First-principles data

formula  space group  functional  E$_{surf}$ for the lowest-energy termination of the most easily formed face [J m-2]  work function of the most stable termination of the lowest-energy surface [eV]
Zr$_{6}$ON$_{2}$  Pnnm  DFT (r2SCAN)  1.72  2.99
SrGdBi  I4/mmm  r2SCAN+rVV10  0.48  2.09